{"formula": "orthorhombic Y₃Ir₃Si₂", "sg": "#62", "xc": "r2SCAN", "volume [Å³/atom]": 19.2}
{"formula": "rhombohedral CdRhF₆", "sg": "#148", "xc": "r2SCAN", "n(Cd 4d) per atom summed over filled states": 9.9, "DOS-weighted average of E − E_VBM over occupied Cd 4d states [eV]": -6.31, "n(Rh 4d) per atom summed over filled states": 6.6, "DOS-weighted average of E − E_VBM over occupied Rh 4d states [eV]": -3.26, "n(F 2p) per atom summed over filled states": 5.6, "DOS-weighted average of E − E_VBM over occupied F 2p states [eV]": -3.74}